| Formula | Space group | Case | Functional | Remark | Result |
|---|---|---|---|---|---|
| Ti4CuGa5 | P4/m | (110) surface, 17.5 Å film | MS0 | - | near-Fermi-level density of states (DOS, window half-width ≈ 0.2 eV) 0.647 states/eV per atom |
| Ti2Ir2Co2ZnAl | P-4m2 | neutral antisite Zn on the Al sublattice (Zn(Al)), 32 atoms/cell | BEEF-vdW | - | near-Fermi-level density of states (DOS, window half-width ≈ 0.4 eV) 0.418 states/eV per atom; spin polarisation near the Fermi level 45.79 %; total spin magnetic moment of the cell 3.146 Bohr magnetons; maximum site-projected spin moment 0.566 Bohr magnetons |
| TiV3Mo4Pd4 | I4mm | - | r2SCAN+SOC | - | near-Fermi-level density of states (DOS, window half-width ≈ 0.4 eV) 0.753 states/eV per atom; mixing enthalpy with respect to P4/nmm VMoPd and P4/nmm TiMoPd -5.995 meV atom⁻¹ |
| K2NaNbSe4 | I-42m | (1 0 0) surface plane, d_slab = 12.0 Å | DFT-HSE06 | - | mean nearest-neighbour distance 2.707 Å; distance between the top and bottom atomic planes of the slab 10.81 Å; shortest interatomic contact 2.392 Å |
| C54 titanium disilicide | Fddd | Li substituting for Ti (Li(Ti)), dopant: Li, 8.33% | DFT-r2SCAN | - | cell length a 4.764 Å; cell parameter along the b axis 8.231 Å; unit-cell edge length c 8.556 Å; mean dopant–neighbour distance over the 10 closest atoms 2.697 Å; volumetric strain based on volume per atom 0.113 % |
| Ti4Pt4Ge3Si | R3m | neutral Pt vacancy (V(Pt)) (site 3 of 4), 36 atoms/cell | SG4 | - | calculated widest DOS gap near the Fermi level E_F 0.540 eV; calculated E_gap (HOMO-LUMO) 0.540 eV |
| SrIr2Si2 | I4/mmm | neutral N interstitial, 25-atom cell, from the pure elements | DFT-r2SCAN | - | defect formation enthalpy ΔH_f -1.8 eV |
| Hf3TiAl8 | R3m | - | DFT-HSE06 | - | near-Fermi-level density of states (DOS, window half-width ≈ 0.4 eV) 0.255 states/eV per atom |
| SrGaP | Pnma | (1 0 0) surface plane, d_slab = 10.8 Å | DFT-PBEsol | - | γ_surf 1.0 J/m^2 |
| MnIr3Al2 | P-3m1 | (10-10) surface plane, d_slab = 14.7 Å | optB88-vdW | - | magnetization M 0.6 Bohr magnetons per atom |
| FrNa2AsS4 | I-42m | - | DFT-HSE06 | - | cell length a 7.242 Å; unit-cell edge length c 8.993 Å |
| TiPd4Ni3Ge4 | P-42m | - | DFT-PBEsol | - | c13 147.8 GPa; c33 256.7 GPa; c44 11.87 GPa; maximum site-projected spin moment 0.104 Bohr magnetons; Poisson's ratio from the Hill-averaged bulk and shear moduli 0.461; polycrystalline longitudinal sound velocity 4.461 km s⁻¹ |
| Ag2HfCl6 | - | Zn substituting for Ag (Zn(Ag)) in a sheet, site fraction 1/8 | BEEF-vdW | doubtful: it includes the strain energy of another functional's geometry | substitution energy E_sub 0.6 eV |
| CoCuIn2 | P6/mmm | neutral antisite In on the Co sublattice (In(Co)), 36 atoms/cell | DFT-r2SCAN | - | mean outward relaxation of the nearest neighbours around the defect 0.120 Å; largest displacement of a host atom 0.179 Å |
| PbZnTe2 | R3m | sheet, 2 layers | sX-LDA | doubtful | E_vac − E_CBM 4.5 eV |
| HfTiV2Mo8 | Pmm2 | - | DFT-PBEsol | - | calculated electronic band gap 0.0 eV |
| PtZn3 | Pmmn | Pd substituting for Pt (Pd(Pt)), site fraction 1/8 | PET-OMat-S (machine-learned potential) | - | substitution energy E_sub 0.2 eV |
| TiNi2Cu | Pmmn | Zr substituting for Ti (Zr(Ti)), site fraction 1/8 | DFT-r2SCAN | - | near-Fermi-level density of states (DOS, window half-width ≈ 0.4 eV) 0.527 states/eV per atom |
| PtAgCu5Al | R3m | - | DFT-HSE06 | - | calculated electronic band gap 0.0 eV |
| La4Br5Cl | C2/m | (0 1 0) surface plane, d_slab = 6.0 Å | DFT-r2SCAN | - | γ_surf 0.5 J/m^2 |
| ScAgTe2O8 | Cmmm | (0 1 0) surface plane, d_slab = 10.7 Å | MACE-MPA-0 (machine-learned potential) | - | γ_surf 0.1 J/m^2 |
| ZrV2B2 | I4/mmm | Nb substituting for vanadium (Nb(V)), site fraction 1/10 | DFT-HSE06 | - | near-Fermi-level density of states (DOS, window half-width ≈ 0.4 eV) 0.373 states/eV per atom |
| Ni5O8 | C2/m | (100) surface, 9.0 Å film | vdW-DF2 | not the ground state | magnetization M 0.3 Bohr magnetons per atom |
| Rb2NaP | P6_3/mmc | - | DFT-HSE06 | - | electron effective mass 0.17 m_0 |
| Nb4VRu | P4/mmm | Pt substituting for Ru (Pt(Ru)), site fraction 1/4 | r2SCAN+SOC | - | substitution energy E_sub -0.1 eV |
| CaIrP | P2_13 | - | DFT-r2SCAN | - | cell length a 6.183 Å |
| Y2Pt3PdCd2 | Cm | - | DFT-PBEsol | - | near-Fermi-level density of states (DOS, window half-width ≈ 0.4 eV) 0.405 states/eV per atom |
| PtCu2Al | C2/m | neutral Cu-on-Al antisite, 36-atom cell, from the pure elements | r2SCAN+SOC | doubtful: it includes the strain energy of another functional's geometry | defect formation enthalpy ΔH_f 1.0 eV |
| TaW3S2Se6 | Pm | I substituting for Se (I(Se)) (site 5 of 6), site fraction 1/12 | DFT (LDA) | - | near-Fermi-level density of states (DOS, window half-width ≈ 0.4 eV) 0.321 states/eV per atom |
| RhCo | I4_1/amd | (1 0 1) surface plane, d_slab = 13.0 Å | DFT-HSE06 | - | near-Fermi-level density of states (DOS, window half-width ≈ 0.2 eV) 0.392 states/eV per atom; spin polarisation near the Fermi level -61.66 %; maximum site-projected spin moment 2.482 Bohr magnetons |
| Ca2AgGaSe4 | I-42m | - | optB88-vdW | - | harmonic average of the effective mass of holes over crystal directions 2.129 m_0 |
| MgTiTa2O8 | C2 | neutral Ta vacancy (V(Ta)) (8-fold site), 48 atoms/cell | DFT-HSE06 | - | calculated widest DOS gap near the Fermi level E_F 2.272 eV; calculated E_gap (HOMO-LUMO) 1.535 eV; total spin magnetic moment of the cell 1 Bohr magnetons; maximum site-projected spin moment 0.784 Bohr magnetons |